Simulation summary

formula	symmetry	case	expt.	functional	remark	result
ZrTi4SiN2	P-6m2, hexagonal	-	-	PET-OMat-S (machine-learned potential)	-	lowest zone-center optical phonon frequency (negative if imaginary) 28.92 1/cm
PtRhCo8	P4/m	+2% biaxial strain in the (001) plane	-	DFT-r2SCAN	-	calculated bandgap 0.00 eV
lanthanum iron cobalt carbide (La6FeCoC8)	P-1, triclinic	-	-	PET-OMat-S (machine-learned potential)	-	bulk modulus B_0 89 GPa
barium iridium oxide (Ba3IrO6)	C2/m, monoclinic	(010) in-plane biaxial strain of -1.2%	-	DFT-PBEsol	-	atomic volume 16.3 Å³/atom
Sn3Si4C2Ge5	R3m	-	-	PET-OMAD-S (machine-learned potential)	-	C44 33.16 GPa; Voigt-Reuss-Hill Poisson ratio ν_VRH 0.305; Vickers hardness (empirical model) 5.172 GPa; longitudinal sound speed in the polycrystalline material 4.969 km s⁻¹; transverse acoustic velocity v_T in polycrystalline form 2.631 km s⁻¹; Debye characteristic temperature from elastic data 319.9 K
strontium gold antimonide (SrAu4Sb2)	R-3m, rhombohedral	-	-	PET-MAD-S 1.6 (machine-learned potential)	-	atomic volume 23.7 Å³/atom
intermetallic CoPtAgCu	Pmm2, orthorhombic	-	-	HSE12s	-	magnetic moment per atom 0.70 μB/atom
tellurium trioxide	P6_322, hexagonal	-	-	SCAN	-	calculated minimum direct band gap 0.959 eV
Ga3B3As4Bi2	P3m1, trigonal	-	-	r2SCAN+D3(BJ)	-	calculated bandgap 0.00 eV
aluminum gallium nitride (AlGa2N3)	Cmc2_1, orthorhombic	-	-	DFT-PBEsol	-	m_e* 0.23 m₀
calcium bismuth scandium sulfide (Ca2BiScS5)	Cmc2_1, orthorhombic	pressurized to 6 GPa	-	DFT-PBEsol	-	atomic volume 20.6 Å³/atom
intermetallic Ir4Al5	P-1, triclinic	in the Ag4Al5 lattice	-	HSE12s+SOC	-	mean density of states in a window of roughly ±0.2 eV centred on E_F 0.516 states/eV per atom
stannite-type HgCu2GeS4	-	(100) in-plane biaxial strain of +2%	unstrained HgCu2GeS4 (high-temperature orthorhombic, Pmn21): band gap = 1.6 eV	DFT (LDA)	-	calculated bandgap 0.00 eV
HgAg2SiO4	I-4, tetragonal	-	-	DFT-HSE06	doubtful: it includes the strain energy of another functional's geometry	E_f -1.14 eV/atom
magnesium zinc scandium selenide (MgZnSc4Se8)	F-43m, cubic	-	-	DFT-r2SCAN	-	atomic volume 24.4 Å³/atom
CaIn2Sb	P4/mmm	at 1.5 GPa	-	DFT-HSE06	-	atomic volume 26.3 Å³/atom
niobium molybdenum oxide (Nb2MoO8)	Cmm2, orthorhombic	-	-	DFT-r2SCAN	-	ρ_calc 4.418 g/cm3; average nearest-neighbour interatomic distance 1.842 Å; a-axis length 3.778 Å; b 20.61 Å; unit cell dimension c 3.957 Å; mean distance between the niobium site and the 5 closest atoms 1.962 Å
copper cadmium mercury bromide (Cu4CdHgBr8)	Amm2, orthorhombic	-	-	DFT-PBEsol	-	E_f -0.53 eV/atom
InTa3Bi5	P6/mmm	-3% biaxial strain in the (10-10) plane	-	CHGNet 0.3.0 (machine-learned potential)	-	E_strained − E_unstrained 7.453 meV/atom; average in-plane stress (σ_xx + σ_yy)/2 (tensile > 0) -1.492 GPa
intermetallic CoPt4Ni2Cu	P4mm, tetragonal	-	-	PET-OMat-S (machine-learned potential)	-	lowest zone-center optical phonon frequency (negative if imaginary) 49.20 1/cm
Nb2WTaSi4P4	I4mm, tetragonal	-	-	DFT-PBEsol	-	E_f -0.65 eV/atom
Cd2PbSeTe2	I4/mmm, tetragonal	-	-	DFT-r2SCAN	-	mean density of states in a window of roughly ±0.2 eV centred on E_F 0.241 states/eV per atom
palladium monotelluride	F-43m, cubic	-	-	PET-OMAD-S (machine-learned potential)	-	G_Hill 5.31 GPa; modulus of elasticity (Hill average) 15.59 GPa; total-energy difference E − E_P63/mmc 264.7 meV/atom; Voigt-Reuss-Hill Poisson ratio ν_VRH 0.469; longitudinal sound speed in the polycrystalline material 3.503 km s⁻¹; transverse acoustic velocity v_T in polycrystalline form 0.853 km s⁻¹
lithium manganese iodide (LiMnI4)	P2/m, monoclinic	-	-	PBEsol+SOC	-	mean density of states in a window of roughly ±0.2 eV centred on E_F 0.422 states/eV per atom; highest spin magnetic moment among all atomic sites 3.882 μB; max. abs. orbital moment on a single atom 0.098 μB